First-principles data

At the r2SCAN level, BePbP2 (I-42d) shows a mean atomic volume of 20.9 Å^3/atom.
At the r2SCAN level, the (111) surface of fluorite-type NbH2 (Fm-3m) shows a surface energy γ of 1.19 J/m².
At the r2SCAN level, AcN2 (C2/c) shows a calculated band-gap energy of 0.00 eV.
At the r2SCAN level, YCoSn (Pnma) shows a formation energy E_f of the most favorable swap defect between two different elements of 1.51 eV.
At the r²SCAN+rVV10 level, ZrTi2 (P6/mmm) (spin polarization neglected) shows a mean atomic volume of 19.2 Å^3/atom.
At the G0W0@r²SCAN level, FeNbO4 (C2/m) (start: r²SCAN) shows a QP gap Eg from r2SCAN-based G0W0 of 3.06 eV, a G0W0/r2SCAN lowest spin-allowed direct bandgap of 3.18 eV, a spin splitting of the conduction band edge (r2SCAN+G0W0) of 0.00 eV and an exchange splitting of the valence band maximum from G₀W₀ on top of r²SCAN of 0.00 eV. Experimentally, FeNbO4 (phase not stated) has an optical gap of 2.05 eV (indirect, photoelectrolysis quantum efficiency).
According to RPBE, the ScRhSi (1 0 1) surface (Pnma) has an energy of oxygen adsorption with the revised Perdew–Burke–Ernzerhof (RPBE) functional of -1.86 eV.
At the HSE06 level, Na2GeS3 (P2_1/c) shows a magnetic moment per atom of 0.00 μB per atom.
At the RPA, on RPBE's structures level, the MgNiO2 (0 0 1) surface (I4_1/amd) (sites: 1) shows a CO adsorption energy (RPA) of -0.14 eV.
According to HSE06, FeGeO3 clinopyroxene has a calculated minimum direct energy gap of 1.81 eV, a density of 5.09 g cm⁻³ and a ΔE vs. competing phases of 1 meV/atom.
According to r2SCAN, Zr4Ru7Ge6 (Im-3m) has a ΔHf of -0.69 eV atom⁻¹.
According to r²SCAN+rVV10, CdSb2 (I4122) has a calculated band-gap energy of 0.16 eV.
At the r²SCAN+rVV10 level, GaSe2 (C2/m) shows a ΔHf of -0.42 eV atom⁻¹.
At the r²SCAN+rVV10 level, Ga3AlO6 (R-3) shows a magnetic moment per atom of 0.00 μB per atom.
According to r2SCAN, the (110) surface of Cd3Zn2TeSe4 (Imm2) has a surface energy γ of 0.46 J/m².
At the r2SCAN level, Mn4FeGa (C2/m) shows a maximum local moment m_max of 3.43 μ_B, a magnetization of 0.00 T, an unsigned degree of spin polarisation at EF of 0.00 % and a magnetic energy difference ΔE = E_other − EFM (lowest-energy other order) of -170 meV per magnetic atom.